Al3V in I4/mmm, 0.2 at.% excess Al, D022 structure
functional: RPBE + transition-state theory with r²SCAN vibrations
remark: the same calculation in r2SCAN missed its lab check on diffusion in compounds; uses lower magnetic states in which it wasn't relaxed; a lower path may exist
Arrhenius activation energy at 300 °C of the net-transport (not tracer) diffusivity of V (in the basal plane): 3.47 eV
log10 of the net-transport (not tracer) diffusivity of V in cm²/s at 100 °C (in the basal plane): -48.4
log10 of the net-transport (not tracer) diffusivity of V in cm²/s at 300 °C (in the basal plane): -32.1
log10 of the net-transport (not tracer) diffusivity of V in cm²/s at 400 °C (in the basal plane): -27.6